Calculated properties

We ran DFT-r2SCAN on Mn2Pt9Sb (P4/mmm) and found that its net magnetic moment μ is 0.00 Bohr magnetons per atom.
We ran DFT-r2SCAN on CsTm2Cu3Se5 (Cmcm) (remark: 4f moments left out) and found that its net magnetic moment μ is 0.00 Bohr magnetons per atom.
When Hg3ZnSe4 (P-43m) is calculated with HSEsol, the net magnetic moment μ is 0.00 Bohr magnetons per atom.
We ran r²SCAN+rVV10 on Fe4Ir (R-3m) and found that its net magnetic moment μ is 2.42 Bohr magnetons per atom.
When Fe6CoSi (P4/mmm) is calculated with revTPSS, the net magnetic moment μ is 1.83 Bohr magnetons per atom.
When YCu6In6 (Immm) is calculated with DFT-r2SCAN, the net magnetic moment μ is 0.00 Bohr magnetons per atom.
We ran optB86b-vdW on Li3Al2 (R-3m) and found that its net magnetic moment μ is 0.00 Bohr magnetons per atom.
When cubic SrTiO3 is calculated with r²SCAN+U, the net magnetic moment μ is 0.00 Bohr magnetons per atom.